VP, (10-10) film, about 8 Å thick, with As for the outermost P | LDA (remark: doubtful) | electron work function: 5.01 eV
PtNiSi(110) slab in F-43m, 5.9 Å thick film | PBE (remark: doubtful) | mean density of states in a window of roughly ±0.2 eV centred on E_F: 0.273 states/eV per atom
PdNiSi(10-10) slab in P-62m, 21.3 Å thick film | PBE | surface energy: 1.70 J/m²
GeSiO₄(001) slab in P2₁, 21.1 Å thick film | HSE06@PBE | VBM depth below vacuum: 9.51 eV
α-cristobalite GeO₂(001) slab, 11.0 Å thick film | PBE+D3(BJ) | VBM depth below vacuum: 7.84 eV
MoCrAl(110) slab in I4mm, 4.4 Å thick film | PBE (remark: doubtful) | electron work function: 4.69 eV
Zr3TaC4 in R-3m, neutral H interstitial, 32-atom cell, from the pure elements | PBE (remark: doubtful: it includes the strain energy of another functional's geometry) | ΔE_f: 1.03 eV
Cd₃F₂Cl₄ in I4/mmm | PBEsol+D3(BJ) | directionally averaged hole effective mass (harmonic mean): 0.788 m_0 | highest Γ-point phonon frequency of the simulation cell: 542.9 cm-1
Fe₃Si in Fm-3m | AM05 | mean density of states in a window of roughly ±0.4 eV centred on E_F: 0.855 states/eV per atom | near-E_F spin polarization: 24.64 % | highest spin moment of any atom: 2.423 μB; vs experiment: ordered moment = 2.15 μB (Cu2MnAl type, for Fe, Fe II site)
Hf₂ZrAl in Pmm2 | LDA | mean density of states in a window of roughly ±0.4 eV centred on E_F: 0.933 states/eV per atom
BiSbTe₃, neutral vacancy on the bismuth sublattice in a sheet, 20 atoms per supercell, pure elements as reference | LDA (remark: doubtful: it includes the strain energy of another functional's geometry) | ΔE_f: 2.24 eV
Hg6MgZnS6Se2 in Cm | LDA | calculated E_gap: 0.00 eV